DFT results

At the r2SCAN meta-GGA level, W₂TiC₃ (Cm, monoclinic) shows a formation energy of -0.21 eV per atom.
According to HSE06+D3(BJ), MgNb2O2F8 (C2/m) has a V/N of 15.6 Å3/atom.